DFT results

RPBE run on intergranular diffusion of silver along the Σ3(112)[1-10] symmetrical tilt boundary of bcc molybdenum (remark: the same calculation in r2SCAN missed its lab check) finished: segregation energy from the energetically most favorable site in bulk molybdenum (negative if exothermic) = -0.35 eV